Relaxed structures from a DFT study of these cases:
- a 2-atom Nb cluster on bare TaC(100)
- a single Nb adatom on bare TaC(100)
- a 3-atom Nb cluster on bare TaC(100)
- a 4-atom Nb cluster on bare TaC(100)
- a 5-atom Nb cluster on bare TaC(100)
- a 6-atom Nb cluster on bare TaC(100)

They can include metastable forms and reference structures, such as a clean host or a free molecule. Learned potentials proposed many of the starting structures, and made any amorphous part.

A slab (C52Nb3Ta52), relaxed in RPBE with the first 52 atoms held:
107
Lattice="11.3545 0 0 0 11.3545 0 0 0 25.2" pbc="T T F"
C 0 0 2
Ta 2.184 0.437 2
C 4.367 0.873 2
Ta 6.551 1.31 2
C 8.734 1.747 2
Ta 10.918 2.184 2
C 1.747 2.62 2
Ta 3.93 3.057 2
C 6.114 3.494 2
Ta 8.298 3.93 2
C 10.481 4.367 2
Ta 1.31 4.804 2
C 3.494 5.24 2
Ta 5.677 5.677 2
C 7.861 6.114 2
Ta 10.044 6.551 2
C 0.873 6.987 2
Ta 3.057 7.424 2
C 5.24 7.861 2
Ta 7.424 8.298 2
C 9.608 8.734 2
Ta 0.437 9.171 2
C 2.62 9.608 2
Ta 4.804 10.044 2
C 6.987 10.481 2
Ta 9.171 10.918 2
Ta 0 0 4.227
C 2.184 0.437 4.227
Ta 4.367 0.873 4.227
C 6.551 1.31 4.227
Ta 8.734 1.747 4.227
C 10.918 2.184 4.227
Ta 1.747 2.62 4.227
C 3.93 3.057 4.227
Ta 6.114 3.494 4.227
C 8.298 3.93 4.227
Ta 10.481 4.367 4.227
C 1.31 4.804 4.227
Ta 3.494 5.24 4.227
C 5.677 5.677 4.227
Ta 7.861 6.114 4.227
C 10.044 6.551 4.227
Ta 0.873 6.987 4.227
C 3.057 7.424 4.227
Ta 5.24 7.861 4.227
C 7.424 8.298 4.227
Ta 9.608 8.734 4.227
C 0.437 9.171 4.227
Ta 2.62 9.608 4.227
C 4.804 10.044 4.227
Ta 6.987 10.481 4.227
C 9.171 10.918 4.227
Ta 2.2 0.442 6.44
Ta 10.921 2.185 6.43
Ta 8.285 3.917 6.434
Ta 1.32 4.799 6.434
Ta 5.677 5.667 6.435
Ta 10.05 6.545 6.429
Ta 3.057 7.431 6.433
Ta 7.418 8.31 6.432
Ta 0.439 9.173 6.424
Ta 9.146 10.919 6.429
C 11.352 0 6.499
C 4.363 0.874 6.455
Ta 6.53 1.305 6.535
C 8.733 1.745 6.511
C 1.745 2.622 6.513
C 6.119 3.497 6.516
C 10.484 4.364 6.496
C 3.495 5.248 6.52
C 7.863 6.113 6.496
C 0.874 6.988 6.497
C 5.243 7.857 6.518
C 9.606 8.732 6.498
C 2.615 9.607 6.514
C 6.987 10.477 6.52
Ta 3.951 3.051 6.571
Ta 4.816 10.06 6.57
Ta 8.807 1.758 8.62
Ta 1.696 2.629 8.646
Ta 10.486 4.381 8.595
Ta 3.465 5.287 8.627
Ta 7.885 6.125 8.595
Ta 0.863 6.982 8.598
Ta 5.25 7.81 8.622
Ta 9.624 8.727 8.596
Ta 2.572 9.579 8.645
Ta 0.006 11.346 8.595
Ta 4.28 0.859 8.651
C 6.572 1.311 8.693
Ta 6.15 3.566 8.723
Ta 7.037 10.423 8.729
C 2.136 0.429 8.769
C 10.923 2.184 8.809
C 3.933 3.061 8.8
C 8.314 3.938 8.797
C 1.312 4.814 8.81
C 5.685 5.689 8.816
C 10.048 6.547 8.788
C 3.058 7.424 8.817
C 7.432 8.281 8.805
C 0.429 9.168 8.797
C 4.798 10.043 8.798
C 9.178 10.906 8.793
Nb 6.352 1.264 10.756
Nb 4.187 2.555 10.833
Nb 4.805 10.623 10.829

A slab (C52Nb3Ta52), relaxed in PBEsol with the first 52 atoms held:
107
Lattice="11.3545 0 0 0 11.3545 0 0 0 25.2" pbc="T T F"
C 0 0 2
Ta 2.184 0.437 2
C 4.367 0.873 2
Ta 6.551 1.31 2
C 8.734 1.747 2
Ta 10.918 2.184 2
C 1.747 2.62 2
Ta 3.93 3.057 2
C 6.114 3.494 2
Ta 8.298 3.93 2
C 10.481 4.367 2
Ta 1.31 4.804 2
C 3.494 5.24 2
Ta 5.677 5.677 2
C 7.861 6.114 2
Ta 10.044 6.551 2
C 0.873 6.987 2
Ta 3.057 7.424 2
C 5.24 7.861 2
Ta 7.424 8.298 2
C 9.608 8.734 2
Ta 0.437 9.171 2
C 2.62 9.608 2
Ta 4.804 10.044 2
C 6.987 10.481 2
Ta 9.171 10.918 2
Ta 0 0 4.227
C 2.184 0.437 4.227
Ta 4.367 0.873 4.227
C 6.551 1.31 4.227
Ta 8.734 1.747 4.227
C 10.918 2.184 4.227
Ta 1.747 2.62 4.227
C 3.93 3.057 4.227
Ta 6.114 3.494 4.227
C 8.298 3.93 4.227
Ta 10.481 4.367 4.227
C 1.31 4.804 4.227
Ta 3.494 5.24 4.227
C 5.677 5.677 4.227
Ta 7.861 6.114 4.227
C 10.044 6.551 4.227
Ta 0.873 6.987 4.227
C 3.057 7.424 4.227
Ta 5.24 7.861 4.227
C 7.424 8.298 4.227
Ta 9.608 8.734 4.227
C 0.437 9.171 4.227
Ta 2.62 9.608 4.227
C 4.804 10.044 4.227
Ta 6.987 10.481 4.227
C 9.171 10.918 4.227
Ta 2.199 0.442 6.399
C 4.363 0.873 6.41
Ta 10.922 2.186 6.388
Ta 8.286 3.916 6.394
Ta 1.317 4.798 6.392
Ta 5.678 5.668 6.394
Ta 10.049 6.545 6.389
Ta 3.055 7.43 6.391
Ta 7.419 8.311 6.392
Ta 0.439 9.173 6.385
Ta 9.147 10.918 6.39
C 11.353 0 6.456
Ta 6.528 1.303 6.474
C 8.733 1.744 6.466
C 1.744 2.622 6.466
Ta 3.951 3.051 6.504
C 6.119 3.498 6.466
C 10.484 4.364 6.454
C 3.495 5.249 6.473
C 7.863 6.113 6.454
C 0.874 6.989 6.454
C 5.242 7.855 6.472
C 9.605 8.732 6.455
C 2.614 9.607 6.467
Ta 4.815 10.059 6.504
C 6.988 10.476 6.469
Ta 8.806 1.757 8.54
Ta 10.484 4.382 8.518
Ta 3.465 5.289 8.545
Ta 7.883 6.127 8.519
Ta 0.864 6.982 8.521
Ta 5.251 7.808 8.541
Ta 9.624 8.727 8.52
Ta 0.006 11.346 8.52
Ta 4.27 0.858 8.567
C 6.569 1.311 8.606
Ta 1.696 2.629 8.564
Ta 6.15 3.569 8.626
Ta 2.574 9.579 8.562
Ta 7.038 10.422 8.632
C 2.135 0.429 8.685
C 10.922 2.185 8.714
C 3.936 3.063 8.7
C 8.311 3.936 8.706
C 1.312 4.814 8.715
C 5.684 5.689 8.721
C 10.048 6.547 8.696
C 3.058 7.425 8.72
C 7.431 8.282 8.711
C 0.43 9.168 8.704
C 4.801 10.044 8.7
C 9.175 10.907 8.703
Nb 6.32 1.26 10.627
Nb 4.188 2.565 10.689
Nb 4.818 10.611 10.687

A slab (C52Nb4Ta52, net moment 1.8 μB), relaxed in r2SCAN+rVV10 with the first 52 atoms held:
108
Lattice="11.3545 0 0 0 11.3545 0 0 0 25.2" pbc="T T F"
C 0 0 2
Ta 2.184 0.437 2
C 4.367 0.873 2
Ta 6.551 1.31 2
C 8.734 1.747 2
Ta 10.918 2.184 2
C 1.747 2.62 2
Ta 3.93 3.057 2
C 6.114 3.494 2
Ta 8.298 3.93 2
C 10.481 4.367 2
Ta 1.31 4.804 2
C 3.494 5.24 2
Ta 5.677 5.677 2
C 7.861 6.114 2
Ta 10.044 6.551 2
C 0.873 6.987 2
Ta 3.057 7.424 2
C 5.24 7.861 2
Ta 7.424 8.298 2
C 9.608 8.734 2
Ta 0.437 9.171 2
C 2.62 9.608 2
Ta 4.804 10.044 2
C 6.987 10.481 2
Ta 9.171 10.918 2
Ta 0 0 4.227
C 2.184 0.437 4.227
Ta 4.367 0.873 4.227
C 6.551 1.31 4.227
Ta 8.734 1.747 4.227
C 10.918 2.184 4.227
Ta 1.747 2.62 4.227
C 3.93 3.057 4.227
Ta 6.114 3.494 4.227
C 8.298 3.93 4.227
Ta 10.481 4.367 4.227
C 1.31 4.804 4.227
Ta 3.494 5.24 4.227
C 5.677 5.677 4.227
Ta 7.861 6.114 4.227
C 10.044 6.551 4.227
Ta 0.873 6.987 4.227
C 3.057 7.424 4.227
Ta 5.24 7.861 4.227
C 7.424 8.298 4.227
Ta 9.608 8.734 4.227
C 0.437 9.171 4.227
Ta 2.62 9.608 4.227
C 4.804 10.044 4.227
Ta 6.987 10.481 4.227
C 9.171 10.918 4.227
Ta 2.186 0.445 6.397
Ta 6.539 1.318 6.397
Ta 10.929 2.191 6.396
Ta 8.283 3.932 6.398
C 3.494 5.24 6.404
Ta 10.059 6.549 6.398
Ta 7.413 8.29 6.396
Ta 0.449 9.163 6.398
Ta 4.801 10.036 6.397
Ta 9.171 10.918 6.389
C 0 0 6.469
C 4.366 0.87 6.496
C 8.731 1.746 6.468
C 1.745 2.617 6.486
Ta 3.923 3.075 6.512
C 6.112 3.487 6.485
C 10.475 4.365 6.48
Ta 1.316 4.809 6.491
Ta 5.672 5.672 6.491
C 7.867 6.116 6.48
C 0.875 6.994 6.485
Ta 3.065 7.405 6.511
C 5.242 7.864 6.486
C 9.611 8.735 6.468
C 2.622 9.611 6.496
C 6.987 10.481 6.469
Ta 8.745 1.728 8.538
Ta 9.597 8.753 8.538
Ta 7.01 10.493 8.54
Ta 11.332 11.342 8.54
Ta 4.386 0.831 8.572
Ta 1.698 2.546 8.628
Ta 6.182 3.442 8.63
Ta 10.426 4.342 8.564
C 1.29 4.803 8.631
Ta 3.494 5.24 8.565
C 5.698 5.678 8.631
Ta 7.916 6.139 8.564
Ta 0.805 7.039 8.63
Ta 5.29 7.935 8.628
Ta 2.602 9.65 8.572
C 2.182 0.433 8.747
C 6.55 1.302 8.741
C 10.903 2.172 8.73
C 3.924 3.053 8.741
C 8.303 3.922 8.743
C 10.039 6.559 8.742
C 3.064 7.428 8.741
C 7.438 8.309 8.73
C 0.438 9.179 8.741
C 4.806 10.048 8.747
C 9.171 10.918 8.715
Nb 1.454 4.849 10.678
Nb 5.534 5.632 10.678
Nb 3.794 3.706 10.811
Nb 3.194 6.775 10.811

A slab (C52Nb4Ta52, net moment 3.1 μB), relaxed in r2SCAN+rVV10 with the first 52 atoms held:
108
Lattice="11.3545 0 0 0 11.3545 0 0 0 25.2" pbc="T T F"
C 0 0 2
Ta 2.184 0.437 2
C 4.367 0.873 2
Ta 6.551 1.31 2
C 8.734 1.747 2
Ta 10.918 2.184 2
C 1.747 2.62 2
Ta 3.93 3.057 2
C 6.114 3.494 2
Ta 8.298 3.93 2
C 10.481 4.367 2
Ta 1.31 4.804 2
C 3.494 5.24 2
Ta 5.677 5.677 2
C 7.861 6.114 2
Ta 10.044 6.551 2
C 0.873 6.987 2
Ta 3.057 7.424 2
C 5.24 7.861 2
Ta 7.424 8.298 2
C 9.608 8.734 2
Ta 0.437 9.171 2
C 2.62 9.608 2
Ta 4.804 10.044 2
C 6.987 10.481 2
Ta 9.171 10.918 2
Ta 0 0 4.227
C 2.184 0.437 4.227
Ta 4.367 0.873 4.227
C 6.551 1.31 4.227
Ta 8.734 1.747 4.227
C 10.918 2.184 4.227
Ta 1.747 2.62 4.227
C 3.93 3.057 4.227
Ta 6.114 3.494 4.227
C 8.298 3.93 4.227
Ta 10.481 4.367 4.227
C 1.31 4.804 4.227
Ta 3.494 5.24 4.227
C 5.677 5.677 4.227
Ta 7.861 6.114 4.227
C 10.044 6.551 4.227
Ta 0.873 6.987 4.227
C 3.057 7.424 4.227
Ta 5.24 7.861 4.227
C 7.424 8.298 4.227
Ta 9.608 8.734 4.227
C 0.437 9.171 4.227
Ta 2.62 9.608 4.227
C 4.804 10.044 4.227
Ta 6.987 10.481 4.227
C 9.171 10.918 4.227
Ta 2.197 0.453 6.405
Ta 10.917 2.182 6.388
C 6.11 3.492 6.408
Ta 8.273 3.923 6.417
Ta 1.335 4.798 6.401
Ta 10.043 6.549 6.385
Ta 3.065 7.412 6.401
Ta 7.421 8.29 6.396
Ta 0.434 9.177 6.394
Ta 4.807 10.053 6.4
Ta 9.158 10.923 6.401
C 11.351 0.001 6.469
C 4.362 0.871 6.49
Ta 6.527 1.333 6.508
C 8.734 1.746 6.481
C 1.741 2.621 6.481
Ta 3.939 3.061 6.496
C 10.479 4.367 6.472
C 3.492 5.243 6.49
Ta 5.67 5.647 6.51
C 7.865 6.113 6.481
C 0.876 6.988 6.472
C 5.24 7.86 6.49
C 9.606 8.735 6.47
C 2.62 9.61 6.469
C 6.984 10.479 6.492
Ta 10.467 4.375 8.544
Ta 0.852 6.993 8.541
Ta 9.619 8.746 8.541
Ta 2.595 9.59 8.54
Ta 0.001 11.336 8.54
Ta 4.33 0.79 8.643
Ta 8.789 1.735 8.575
Ta 1.671 2.608 8.575
C 3.893 3.052 8.647
Ta 6.156 3.498 8.598
Ta 3.436 5.306 8.645
Ta 7.911 6.15 8.573
Ta 5.238 7.899 8.564
Ta 7.016 10.449 8.568
C 2.169 0.424 8.728
C 10.912 2.181 8.734
C 8.332 3.936 8.716
C 1.299 4.817 8.726
C 10.052 6.555 8.72
C 3.053 7.436 8.735
C 7.428 8.303 8.734
C 0.434 9.173 8.715
C 4.799 10.033 8.74
C 9.173 10.908 8.728
C 6.555 1.296 8.755
C 5.688 5.689 8.752
Nb 4.018 3.082 10.709
Nb 6.356 1.969 10.83
Nb 5.773 4.988 10.825
Nb 5.762 3.423 12.89

A slab (C52Nb4Ta52, net moment 0.6 μB), relaxed in r2SCAN+rVV10 with the first 52 atoms held:
108
Lattice="11.3545 0 0 0 11.3545 0 0 0 25.2" pbc="T T F"
C 0 0 2
Ta 2.184 0.437 2
C 4.367 0.873 2
Ta 6.551 1.31 2
C 8.734 1.747 2
Ta 10.918 2.184 2
C 1.747 2.62 2
Ta 3.93 3.057 2
C 6.114 3.494 2
Ta 8.298 3.93 2
C 10.481 4.367 2
Ta 1.31 4.804 2
C 3.494 5.24 2
Ta 5.677 5.677 2
C 7.861 6.114 2
Ta 10.044 6.551 2
C 0.873 6.987 2
Ta 3.057 7.424 2
C 5.24 7.861 2
Ta 7.424 8.298 2
C 9.608 8.734 2
Ta 0.437 9.171 2
C 2.62 9.608 2
Ta 4.804 10.044 2
C 6.987 10.481 2
Ta 9.171 10.918 2
Ta 0 0 4.227
C 2.184 0.437 4.227
Ta 4.367 0.873 4.227
C 6.551 1.31 4.227
Ta 8.734 1.747 4.227
C 10.918 2.184 4.227
Ta 1.747 2.62 4.227
C 3.93 3.057 4.227
Ta 6.114 3.494 4.227
C 8.298 3.93 4.227
Ta 10.481 4.367 4.227
C 1.31 4.804 4.227
Ta 3.494 5.24 4.227
C 5.677 5.677 4.227
Ta 7.861 6.114 4.227
C 10.044 6.551 4.227
Ta 0.873 6.987 4.227
C 3.057 7.424 4.227
Ta 5.24 7.861 4.227
C 7.424 8.298 4.227
Ta 9.608 8.734 4.227
C 0.437 9.171 4.227
Ta 2.62 9.608 4.227
C 4.804 10.044 4.227
Ta 6.987 10.481 4.227
C 9.171 10.918 4.227
Ta 2.18 0.429 6.393
Ta 6.561 1.298 6.396
Ta 10.919 2.171 6.401
Ta 3.929 3.058 6.392
Ta 8.306 3.935 6.394
Ta 1.298 4.805 6.401
Ta 5.692 5.69 6.403
Ta 3.055 7.423 6.383
C 9.604 8.736 6.4
Ta 0.408 9.165 6.428
Ta 4.824 10.034 6.402
C 4.37 0.872 6.472
C 8.736 1.747 6.491
C 1.748 2.616 6.472
C 6.117 3.495 6.472
C 10.481 4.362 6.492
C 3.495 5.24 6.471
C 7.865 6.108 6.5
Ta 10.034 6.567 6.478
C 0.872 6.986 6.472
C 5.235 7.858 6.487
Ta 7.433 8.304 6.506
C 2.617 9.603 6.479
C 6.984 10.486 6.48
Ta 9.17 10.893 6.523
C 0.006 11.35 6.485
Ta 4.342 0.88 8.542
Ta 1.754 2.63 8.544
Ta 6.099 3.487 8.539
Ta 3.501 5.218 8.54
Ta 0.052 0.027 8.587
Ta 8.738 1.787 8.568
Ta 10.5 4.347 8.576
Ta 7.852 6.06 8.626
Ta 0.93 6.974 8.573
Ta 5.183 7.827 8.577
C 7.412 8.291 8.639
Ta 9.63 8.733 8.564
Ta 2.619 9.608 8.552
Ta 6.914 10.546 8.636
C 2.189 0.435 8.726
C 6.548 1.325 8.725
C 10.921 2.185 8.743
C 3.931 3.054 8.715
C 8.295 3.924 8.73
C 1.317 4.79 8.728
C 5.668 5.668 8.732
C 10.04 6.532 8.724
C 3.059 7.417 8.723
C 0.462 9.16 8.747
C 4.799 10.05 8.753
C 9.17 10.915 8.761
Nb 7.509 8.502 10.721
Nb 9.263 10.243 10.8
Nb 10.428 7.374 10.875
Nb 9.28 8.008 12.623

A slab (C52Nb4Ta52, net moment 1.1 μB), relaxed in RPBE with the first 52 atoms held:
108
Lattice="11.3545 0 0 0 11.3545 0 0 0 25.2" pbc="T T F"
C 0 0 2
Ta 2.184 0.437 2
C 4.367 0.873 2
Ta 6.551 1.31 2
C 8.734 1.747 2
Ta 10.918 2.184 2
C 1.747 2.62 2
Ta 3.93 3.057 2
C 6.114 3.494 2
Ta 8.298 3.93 2
C 10.481 4.367 2
Ta 1.31 4.804 2
C 3.494 5.24 2
Ta 5.677 5.677 2
C 7.861 6.114 2
Ta 10.044 6.551 2
C 0.873 6.987 2
Ta 3.057 7.424 2
C 5.24 7.861 2
Ta 7.424 8.298 2
C 9.608 8.734 2
Ta 0.437 9.171 2
C 2.62 9.608 2
Ta 4.804 10.044 2
C 6.987 10.481 2
Ta 9.171 10.918 2
Ta 0 0 4.227
C 2.184 0.437 4.227
Ta 4.367 0.873 4.227
C 6.551 1.31 4.227
Ta 8.734 1.747 4.227
C 10.918 2.184 4.227
Ta 1.747 2.62 4.227
C 3.93 3.057 4.227
Ta 6.114 3.494 4.227
C 8.298 3.93 4.227
Ta 10.481 4.367 4.227
C 1.31 4.804 4.227
Ta 3.494 5.24 4.227
C 5.677 5.677 4.227
Ta 7.861 6.114 4.227
C 10.044 6.551 4.227
Ta 0.873 6.987 4.227
C 3.057 7.424 4.227
Ta 5.24 7.861 4.227
C 7.424 8.298 4.227
Ta 9.608 8.734 4.227
C 0.437 9.171 4.227
Ta 2.62 9.608 4.227
C 4.804 10.044 4.227
Ta 6.987 10.481 4.227
C 9.171 10.918 4.227
Ta 2.185 0.443 6.432
Ta 6.539 1.317 6.431
Ta 10.927 2.189 6.429
Ta 8.285 3.93 6.432
C 3.494 5.24 6.445
Ta 10.057 6.551 6.432
Ta 7.415 8.292 6.429
Ta 0.448 9.164 6.431
Ta 4.802 10.038 6.432
Ta 9.171 10.918 6.421
C -0.001 0 6.496
C 4.366 0.87 6.523
C 8.731 1.745 6.495
C 1.744 2.615 6.517
Ta 3.924 3.07 6.545
C 6.113 3.487 6.516
C 10.476 4.367 6.503
Ta 1.315 4.808 6.516
Ta 5.673 5.674 6.516
C 7.866 6.115 6.503
C 0.874 6.994 6.516
Ta 3.063 7.411 6.545
C 5.243 7.866 6.517
C 9.611 8.736 6.495
C 2.621 9.611 6.523
C 6.988 10.481 6.496
Ta 4.384 0.832 8.627
Ta 8.742 1.73 8.593
Ta 10.424 4.343 8.608
Ta 3.494 5.24 8.623
Ta 7.917 6.138 8.608
Ta 9.6 8.752 8.593
Ta 2.603 9.649 8.627
Ta 7.008 10.491 8.595
Ta 11.334 11.345 8.595
Ta 1.701 2.551 8.685
Ta 6.175 3.443 8.687
C 1.289 4.803 8.695
C 5.698 5.678 8.694
Ta 0.812 7.038 8.686
Ta 5.287 7.93 8.685
C 2.181 0.433 8.819
C 6.55 1.3 8.812
C 10.902 2.174 8.802
C 3.923 3.055 8.823
C 8.3 3.923 8.814
C 10.042 6.558 8.814
C 3.064 7.426 8.822
C 7.439 8.307 8.802
C 0.438 9.181 8.812
C 4.806 10.048 8.819
C 9.171 10.918 8.785
Nb 1.438 4.847 10.764
Nb 5.548 5.635 10.763
Nb 3.792 3.71 10.914
Nb 3.195 6.77 10.91

A slab (C52Nb4Ta52, net moment 0.2 μB), relaxed in PBEsol with the first 52 atoms held:
108
Lattice="11.3545 0 0 0 11.3545 0 0 0 25.2" pbc="T T F"
C 0 0 2
Ta 2.184 0.437 2
C 4.367 0.873 2
Ta 6.551 1.31 2
C 8.734 1.747 2
Ta 10.918 2.184 2
C 1.747 2.62 2
Ta 3.93 3.057 2
C 6.114 3.494 2
Ta 8.298 3.93 2
C 10.481 4.367 2
Ta 1.31 4.804 2
C 3.494 5.24 2
Ta 5.677 5.677 2
C 7.861 6.114 2
Ta 10.044 6.551 2
C 0.873 6.987 2
Ta 3.057 7.424 2
C 5.24 7.861 2
Ta 7.424 8.298 2
C 9.608 8.734 2
Ta 0.437 9.171 2
C 2.62 9.608 2
Ta 4.804 10.044 2
C 6.987 10.481 2
Ta 9.171 10.918 2
Ta 0 0 4.227
C 2.184 0.437 4.227
Ta 4.367 0.873 4.227
C 6.551 1.31 4.227
Ta 8.734 1.747 4.227
C 10.918 2.184 4.227
Ta 1.747 2.62 4.227
C 3.93 3.057 4.227
Ta 6.114 3.494 4.227
C 8.298 3.93 4.227
Ta 10.481 4.367 4.227
C 1.31 4.804 4.227
Ta 3.494 5.24 4.227
C 5.677 5.677 4.227
Ta 7.861 6.114 4.227
C 10.044 6.551 4.227
Ta 0.873 6.987 4.227
C 3.057 7.424 4.227
Ta 5.24 7.861 4.227
C 7.424 8.298 4.227
Ta 9.608 8.734 4.227
C 0.437 9.171 4.227
Ta 2.62 9.608 4.227
C 4.804 10.044 4.227
Ta 6.987 10.481 4.227
C 9.171 10.918 4.227
Ta 2.184 0.443 6.392
Ta 6.54 1.318 6.391
Ta 10.929 2.189 6.39
Ta 8.284 3.93 6.393
C 3.494 5.24 6.391
Ta 10.058 6.551 6.393
Ta 7.413 8.291 6.389
Ta 0.448 9.163 6.391
Ta 4.803 10.038 6.392
Ta 9.171 10.918 6.383
C -0.001 0.001 6.454
C 4.366 0.869 6.475
C 8.731 1.746 6.453
C 1.745 2.615 6.47
Ta 3.924 3.071 6.486
C 6.114 3.486 6.469
C 10.476 4.366 6.46
Ta 1.317 4.809 6.457
Ta 5.67 5.672 6.457
C 7.866 6.115 6.46
C 0.874 6.995 6.469
Ta 3.063 7.41 6.487
C 5.243 7.866 6.469
C 9.611 8.735 6.453
C 2.622 9.611 6.474
C 6.988 10.48 6.454
Ta 4.383 0.833 8.546
Ta 8.742 1.731 8.518
Ta 10.426 4.344 8.533
Ta 3.494 5.24 8.528
Ta 7.916 6.137 8.533
Ta 9.6 8.75 8.518
Ta 2.604 9.648 8.545
Ta 7.007 10.491 8.52
Ta 11.335 11.344 8.52
Ta 1.703 2.552 8.599
Ta 6.175 3.445 8.6
C 1.293 4.803 8.61
C 5.694 5.678 8.61
Ta 0.813 7.036 8.6
Ta 5.285 7.929 8.598
C 2.183 0.434 8.724
C 6.548 1.302 8.718
C 10.904 2.175 8.71
C 3.923 3.058 8.73
C 8.3 3.924 8.721
C 10.042 6.557 8.721
C 3.065 7.423 8.73
C 7.438 8.305 8.71
C 0.44 9.179 8.718
C 4.805 10.047 8.724
C 9.171 10.918 8.694
Nb 1.466 4.85 10.642
Nb 5.521 5.631 10.642
Nb 3.789 3.726 10.778
Nb 3.199 6.753 10.776

A slab (C52Nb4Ta52, net moment 2.4 μB), relaxed in RPBE with the first 52 atoms held:
108
Lattice="11.3545 0 0 0 11.3545 0 0 0 25.2" pbc="T T F"
C 0 0 2
Ta 2.184 0.437 2
C 4.367 0.873 2
Ta 6.551 1.31 2
C 8.734 1.747 2
Ta 10.918 2.184 2
C 1.747 2.62 2
Ta 3.93 3.057 2
C 6.114 3.494 2
Ta 8.298 3.93 2
C 10.481 4.367 2
Ta 1.31 4.804 2
C 3.494 5.24 2
Ta 5.677 5.677 2
C 7.861 6.114 2
Ta 10.044 6.551 2
C 0.873 6.987 2
Ta 3.057 7.424 2
C 5.24 7.861 2
Ta 7.424 8.298 2
C 9.608 8.734 2
Ta 0.437 9.171 2
C 2.62 9.608 2
Ta 4.804 10.044 2
C 6.987 10.481 2
Ta 9.171 10.918 2
Ta 0 0 4.227
C 2.184 0.437 4.227
Ta 4.367 0.873 4.227
C 6.551 1.31 4.227
Ta 8.734 1.747 4.227
C 10.918 2.184 4.227
Ta 1.747 2.62 4.227
C 3.93 3.057 4.227
Ta 6.114 3.494 4.227
C 8.298 3.93 4.227
Ta 10.481 4.367 4.227
C 1.31 4.804 4.227
Ta 3.494 5.24 4.227
C 5.677 5.677 4.227
Ta 7.861 6.114 4.227
C 10.044 6.551 4.227
Ta 0.873 6.987 4.227
C 3.057 7.424 4.227
Ta 5.24 7.861 4.227
C 7.424 8.298 4.227
Ta 9.608 8.734 4.227
C 0.437 9.171 4.227
Ta 2.62 9.608 4.227
C 4.804 10.044 4.227
Ta 6.987 10.481 4.227
C 9.171 10.918 4.227
Ta 2.197 0.447 6.438
Ta 10.917 2.182 6.418
Ta 8.275 3.924 6.444
Ta 1.335 4.802 6.431
Ta 10.045 6.551 6.417
Ta 3.065 7.415 6.435
Ta 7.42 8.291 6.429
Ta 0.435 9.176 6.427
Ta 4.807 10.053 6.434
Ta 9.158 10.921 6.434
C 11.351 0.001 6.495
C 4.363 0.872 6.521
Ta 6.528 1.329 6.537
C 8.733 1.746 6.51
C 1.741 2.62 6.508
Ta 3.94 3.06 6.526
C 6.111 3.492 6.451
C 10.481 4.367 6.498
C 3.493 5.243 6.521
Ta 5.668 5.65 6.539
C 7.864 6.113 6.511
C 0.876 6.989 6.498
C 5.24 7.859 6.518
C 9.606 8.735 6.497
C 2.62 9.609 6.497
C 6.984 10.479 6.52
Ta 8.782 1.738 8.626
Ta 1.671 2.607 8.619
Ta 10.471 4.375 8.595
Ta 7.908 6.144 8.625
Ta 0.856 6.993 8.597
Ta 5.24 7.893 8.623
Ta 9.618 8.744 8.596
Ta 2.599 9.593 8.597
Ta 7.012 10.453 8.626
Ta -0.001 11.338 8.594
Ta 4.331 0.796 8.699
C 3.896 3.053 8.72
Ta 6.159 3.499 8.668
Ta 3.44 5.302 8.7
C 2.166 0.427 8.802
C 6.557 1.3 8.838
C 10.91 2.182 8.798
C 8.337 3.937 8.772
C 1.299 4.814 8.8
C 5.691 5.686 8.836
C 10.052 6.555 8.788
C 3.052 7.437 8.806
C 7.428 8.301 8.806
C 0.433 9.173 8.784
C 4.798 10.032 8.81
C 9.173 10.909 8.8
Nb 4.005 3.079 10.805
Nb 5.749 5.004 10.947
Nb 6.341 1.947 10.951
Nb 5.732 3.418 12.998
